α-quartz SiO2 (P3221), Mg on Si's site next to interstitial Li, net spin 1 μB at charge 0 and 0 μB at charge -1; HISS (remark: such values missed their lab check); spectral width of the emission at T = 0 K (e⁻ capture, initial q = 0): 0.74 eV
bixbyite yttrium oxide, complex formed by calcium at the yttrium position and hydrogen at an interstitial site, charge 0, on the Y site with 6 O at 2.28 Å, atom: O with 1 H at 0.99 Å, 3 Y at 2.34 to 2.62 Å, 1 Ca at 2.45 Å and 1 O at 2.80 Å, 1.0 Å from the defect; DFT (r2SCAN); ground-state Bader charge of O: -1.43 e; change in O Bader charge relative to the perfect crystal: 0.04 e
C interstitial near the interface of SiO2 on both c-plane faces of 4H-SiC (model no. 3), 4.9 Å from interface 1 on the amorphous SiO2 side, Si face (0001) of 4H-SiC, q = +2: 1 O + 1 Si bonds, q = -1: 1 O + 2 Si bonds; DFT (r2SCAN) (remark: one site in one model; one charge is only metastable; includes a wider rearrangement of the stack; the same calculation in HSE06 missed its lab check); thermodynamic transition level ε(+1/0) relative to the 4H-SiC valence band maximum: -0.14 eV
clean α-Al2O3(0001) surface, surface O atom (bonded to Al, and to W of the adsorbate; 0.8 Å above the adsorbate-free surface's top heavy atom) beside intact adsorbed WOCl4, adsorbed at an areal density of 0.73/nm²; r2SCAN ΔSCF on r2SCAN+rVV10 geometries (remark: its lab check passed, but had no case like this; partly dissociated, with a bond stretched by over 18%; at best metastable, as a reacted form is lower; a bond of the surface opens); O 1s core-level shift excluding final-state screening, relative to the same line of the substrate: 2.72 eV
bare wurtzite ZnO(10-10) surface, Mo atom (in ClMoO2; bonded to 2 O and Cl, and to 2 O of the surface) of reacted MoO2Cl2 (split into ClMoO2 (on O and Zn) and Cl (on Zn)), adsorbed at an areal density of 0.75/nm²; r2SCAN on r2SCAN+rVV10 geometries (remark: other products may be lower); ground-state Bader charge of Mo: 2.65 e
second intermediate in the aqueous cleavage of the Si-Si bond of SiH-Si at a corner of a ten-atom cage cut from silicon and capped with H, as on a (111) face (a cluster model of silicon) by HF2⁻ with NH4⁺, 3 further explicit waters, etchant at 1 mol/L, its parts already together, associative path; at this point: with the bond broken and a new group on the center; ωB97M-V/SMD//B3LYP-D4; WBI(Si–Si_leaving): 0.06; q_IAO(central Si): 0.68 e; IAO charge q(Si) of the leaving atom: -0.25 e; Wiberg bond index (WBI) for the new Si-F bond: 0.52
cubic strontium titanate, barium at the titanium position; r2SCAN with HSE06 band edges (remark: a further charge may be stable); highest stable charge state: 0.00 e; lowest stable defect charge state: -2 e
silicon carbodiimide nitride (Aea2), ruthenium at the carbon position, atoms exchanged with reservoirs of the pure elements; rev-vdW-DF2 with HSE06 band edges (remark: not converged with the cell's size; not checked against measurements); formation energy ΔE_f with the Fermi level at the center of the bandgap: 4.84 eV; most stable charge state with the Fermi level at midgap: -1 e
metathesis reaction SiH2I2 + In(CH3)3 → SiHI2CH3 + InH(CH3)2 in the gas phase; transition-state theory with Eckart tunneling on PBE0-D3(BJ)//ωB97X-D3(BJ) (remark: not checked against measurements; part of the path wasn't followed, so the barrier may be higher); log₁₀[k_∞(100 °C)/(cm³ molec⁻¹ s⁻¹)]: -25.4; log₁₀[k_∞(200 °C)/(cm³ molec⁻¹ s⁻¹)]: -23.4; log₁₀[k_∞(300 °C)/(cm³ molec⁻¹ s⁻¹)]: -22.1; log₁₀[k_∞(400 °C)/(cm³ molec⁻¹ s⁻¹)]: -21.1
Ta5N6 (P63/mcm), hydrogen interstitial migration, highest saddle point along the three-dimensional migration path, H with 1 N in its first coordination shell; DFT (r2SCAN) (remark: the real crystal is probably full of vacancies, unlike this ideal one); energy ħω of the lower of the two H modes transverse to the diffusion path (frozen lattice): 224 meV; ħω of H (stiffer of two modes perpendicular to the path, fixed host): 359 meV
hexagonal lanthanum oxide (P-3m1), complex formed by hafnium at the lanthanum position and a lanthanum vacancy, charge -3, spin 1/2, about C1 symmetry, nucleus: La with 7 O at 2.39 to 2.74 Å, 3.88 Å from the atom with the most spin; DD-PBE0 on HSE06 geometries (remark: not fully relaxed; probably depends on the cell's size; the isotropic part lacks core polarization); isotropic hyperfine constant a_iso of ¹³⁹La: 4.68 MHz; b(¹³⁹La) (A∥ = a_iso + 2b): 7.76 MHz
amorphous InGaZnO4 of low density (4.75 g/cm³), 11 O atoms (those within 4 Å of the defect) at an O vacancy (charge +2; the missing O was bonded to 1 In, 1 Ga and 2 Zn; nearest metals Zn at 1.9 Å, Ga at 2.2 Å, In at 2.6 Å, Zn at 2.7 Å and Zn at 3.0 Å); DFT (r2SCAN) (remark: not checked against measurements; a learned potential made the glass; includes a lasting rearrangement of the glass; without the cell's charged background, about 0.2 eV higher per unit of positive charge); mean initial-state O 1s core-level shift (CLS) in binding energy vs. the same atoms without the defect: -0.10 eV
amorphous In-Ga-Zn-O (In:Ga:Zn = 1:3:2), O atom (bonded to 1 In, 1 Ga and 1 Zn; 3.59 Å from the defect) at interstitial H (charge +1; as a hydroxyl; nearest metals Zn at 2.3 Å, Ga at 2.3 Å, Zn at 2.8 Å, Ga at 2.9 Å and Ga at 3.0 Å); DFT (r2SCAN) (remark: such values missed their lab check; a learned potential made the glass; includes a lasting rearrangement of the glass); C_Q(¹⁷O): 6.54 MHz; electric field gradient asymmetry parameter: 0.22
thermal ALD of Rh on Rh(211) with a Rh(MeCp)(chd) half-cycle then a HCOOH half-cycle, doses: 10 Pa for 2 s then 100 Pa for 10 s, with 5 s purges, chd: 1,3-cyclohexadiene; a mean-field microkinetic model on r2SCAN+rVV10//rev-vdW-DF2 (worse than guessing on published processes) (remark: this model missed its lab check; every site acts as a step edge in the model; the precursor already loosens a ligand as it lands; the model has no sink for the precursor's carbon, so any that stays limits growth; the slab's lower magnetic state isn't used; no growth of Rh, with solid C favoured; that may be false, as this functional puts deposition too far uphill); net Rh growth per cycle at 100 °C: 0.00 atoms/nm²; net Rh growth per cycle at 200 °C: 0.00 atoms/nm²; net Rh growth per cycle at 300 °C: 0.00 atoms/nm²
rearranged form of bare C54-TiSi2(001), after adsorbing 0.6 O per nm², reaction 1/2 O2(g) → O(surface), periodic surface cell, 1.57 nm² in area; rev-vdW-DF2//r2SCAN+rVV10 (remark: not checked against measurements; a rebuilt layer, which a real surface needn't reach); mean differential reaction energy over the range from zero to this coverage: -4.39 eV
hydroxylated m-HfO2(001) surface with 7.6 nm⁻² of bridging OH, reaction O-H* + (O)2Zr(NMe2)2* → (O)3Zr(NMe2)* + HNMe2 (later ligand exchange; following O-H* + Zr(NMe2)4 → O-Zr(NMe2)3* + HNMe2 and then O-H* + O-Zr(NMe2)3* → (O)2Zr(NMe2)2* + HNMe2; the grafted Zr is bonded to three O of the surface), simulation box cross-sectional area: 1.06 nm2; HSE06-D3(BJ)//r2SCAN+rVV10; calculated thin-slab band gap with surface states for the starting surface: 4.51 eV; pre-reaction HOMO level of the slab relative to E_vac: -5.70 eV; pre-reaction slab LUMO (vs. vacuum): -1.18 eV; calculated thin-slab band gap with surface states for the activated complex: 3.73 eV
beta-Si3N4 (0001) (clean surface), N atom (bonded to 2 C and Si, and to Si of the surface; N-C 1.51 to 1.52 Å, N-Si 1.93 Å, N-surface Si 1.86 Å) of intact adsorbed SiH2(NEt2)2, adsorbed at an areal density of 0.67/nm²; r2SCAN on r2SCAN+rVV10 geometries (remark: the surface is metastable, as it has a lower form; partly dissociated, with a bond stretched by over 18%; at best metastable, as a reacted form is lower); ground-state Bader charge of N: -1.58 e; Bader charge on N in the core-hole state, including the charge of the hole: -1.38 e; adsorbate's uptake of Bader electrons in response to core ionisation (overstates the charge transfer): 0.20
La/V co-substituted Pca2₁ HfO2 (La on 3.12% of cation sites, V on 3.12% of cation sites), unstressed, disorder represented by a single Hf30LaVO64 quasirandom cell; DFT (r2SCAN) (remark: not checked against measurements); ⟨ε_∞⟩: 4.80
bare Al(111), ordered monolayer of the phosphonic acid C18H39O3P (R-PO(OH)2 → RPO3H* + ½ H2, R = octadecyl), 3.63 molecules per nm², 1 per cell; rev-vdW-DF2 (remark: this kind of calculation missed its lab check; such tilts were far too large); cant angle of the chains from the surface normal: 51 °
amorphous Ga-Zn mixed oxide with a molar Ga-to-Zn ratio of 1:1, O atom (bonded to 1 Ga and 2 Zn; 2.98 Å from the defect) at interstitial H (charge -1; as a hydroxyl; nearest metals Zn at 2.2 Å, Zn at 2.3 Å, Zn at 2.4 Å, Zn at 2.5 Å and Zn at 2.8 Å); LAK on r2SCAN geometries (remark: such values missed their lab check; a learned potential made the glass; metals trap two of the electrons; includes a lasting rearrangement of the glass); C_Q(¹⁷O): 4.93 MHz
amorphous In-Ga-Zn-O (In:Ga:Zn = 3:2:1), Zn atom (bonded to 4 O at 1.90 to 2.03 Å), sample 8, generated by quenching, no defect introduced; LAK on r2SCAN geometries (remark: such values missed their lab check; a learned potential made the glass); C_Q(⁶⁷Zn): -22.2 MHz
isolated Ru adatom on 2 ML of pseudomorphic Cu on W(110); DFT (PBEsol) (remark: the same calculation in r2SCAN+rVV10 missed its lab check on metal adatoms; the adatom is metastable, as it's lower once it enters or rearranges the surface; the adatom is partly embedded, or the surface buckles under it; functionals disagree on its spin; the added element's arrangement is assumed); adatom adsorption energy, E_ads = E(slab+atom) − E(slab) − E(atom): -5.934 eV
wurtzite GaN (P63mc), Li on Ga's site next to S on N's site, net spin 1 μB at charge 0 and 0 μB at charge -1; hybrid DFT (HSE06) (remark: such values missed their lab check); effective vibrational quantum ħΩ at charge 0 along the generalized coordinate Q between charge states 0 and -1: 35 meV; structural relaxation energy of the q = -1 state from the atomic positions of the q = 0 state: 0.73 eV; S_HR in charge state -1, from the geometry of charge state 0: 16; effective vibrational quantum ħΩ at charge -1 along the generalized coordinate Q between charge states 0 and -1: 41 meV; spectral width of the emission at T = 0 K (e⁻ capture, initial q = 0): 0.45 eV
ordered Hf0.5Zr0.5O2 (Pc), oxygen–zirconium divacancy, 1Hf+2Zr-coordinated O site (mean 2.11 Å), net spin polarization 0 μB in the -2 charge state and 1 μB in the -3 charge state; DFT (r2SCAN); mass-weighted displacement ΔQ between charge states -2 and -3: 2.94 amu^½ Å; maximum displacement of any atom between the q = -2 and q = -3 geometries: 0.28 Å
AlN(10-10) slab with each top Al terminated by a single OH and each top N by a single H, W atom (in F5W; bonded to 5 F, and to O of the surface) of the adsorbed product of the step O-H* + WF6 → O-WF5* + HF, adsorbed at an areal density of 1.08/nm²; r2SCAN on r2SCAN+rVV10 geometries (remark: the surface is metastable, as it has a lower form; the product may have lower forms); ground-state Bader charge of W: 3.35 e
Ti diffusion along the Σ3 (111)[1-10] symmetric tilt grain boundary in fcc Ir; DFT (r2SCAN) (remark: this method missed its lab check); energy of substitutional Ti relative to the lowest-energy Ti configuration there: 0.00 eV; substitutional titanium–iridium vacancy pair energy relative to the most stable titanium state there: 1.18 eV
Si/Ce co-substituted Pca2₁ Hf0.5Zr0.5O2 (Si on 3.12% of cation sites, Ce on 3.12% of cation sites), unstressed, disorder represented by a single Hf15Zr15SiCeO64 quasirandom cell; r2SCAN+rVV10 (remark: not checked against measurements); lattice constant a: 5.251 Å; b-axis lattice constant: 5.036 Å; unit-cell parameter c: 5.074 Å
zinc blende gallium arsenide, tungsten at an interstitial site, charge +3, spin 3/2, about Td symmetry, nucleus: Ga with 4 As at 2.44 to 2.47 Å, 6.23 Å from the atom with the most spin, mean of 12 alike; DD-PBE0 on HSE06 geometries (remark: the isotropic part lacks core polarization); isotropic hf interaction constant a of ⁶⁹Ga: 1.83 MHz; dipolar hyperfine coupling T(⁶⁹Ga) (A∥ = A_iso + 2T): 0.18 MHz
amorphous In-Ga-Zn-O (In:Ga:Zn = 4:1:1), O atom (bonded to 3 In and 1 Ga; 2.96 Å from the defect) at an O vacancy (charge 0; the missing O was bonded to 2 In and 1 Ga; nearest metals In at 1.3 Å, In at 1.9 Å, Ga at 2.6 Å, Zn at 3.1 Å and In at 3.9 Å); DFT (r2SCAN) (remark: such values missed their lab check; a learned potential made the glass); C_Q(¹⁷O): 3.84 MHz; electric field gradient asymmetry parameter: 0.81
amorphous In-Ga-Zn-O (In:Ga:Zn = 2:3:1), O atom (bonded to 1 In and 2 Ga at 1.81 to 2.12 Å), sample 4, generated by quenching, no defect introduced; r2SCAN with semicore states (remark: such values missed their lab check; a learned potential made the glass); C_Q(¹⁷O): 4.72 MHz
polar orthorhombic (Pca21) HfO2 with Be on 3.12% of the cation sites and compensating vacancies on 1.56% of the O sites, clamped to the polar phase's (111) plane at -2% biaxial strain, in its own lowest orientation, one quasi-random Hf31BeO63 cell; DFT (r2SCAN) (remark: not checked against measurements); ΔE relative to the polar Pca2_1 film: 0.0 meV per formula unit
clean TiN(100) surface, one impact of a neutral 50 eV Ar atom, incident at 75° from the normal, on a line that passes 1.24 Å from N at the top and 1.97 Å from Ti 0.2 Å below the top, slab at 0 K, depths below the host's highest atom, negative above it; r2SCAN molecular dynamics (remark: one trajectory, not a mean); projectile depth after 0.8 fs: -4.14 Å; projectile depth after 5 fs: -3.97 Å; projectile depth after 9.2 fs: -3.80 Å; projectile depth after 13.4 fs: -3.63 Å; projectile depth after 17.6 fs: -3.47 Å; projectile depth after 21.8 fs: -3.30 Å